Simulation summary

When an O atom (bonded to 2 Ga and 1 Zn; 3.00 Å from the defect) at an O vacancy (charge +2; the missing O was bonded to 1 In and 2 Ga; nearest metals Ga at 2.4 Å, Zn at 2.7 Å, Ga at 2.7 Å, In at 2.8 Å and Zn at 2.8 Å) in a-InGaZnO4 model prepared by cooling at 3 K/ps is calculated with LAK on r²SCAN geometries (remark: such values missed their lab check; a learned potential made the glass), the ¹⁷O QCC (C_Q) is 4.88 MHz.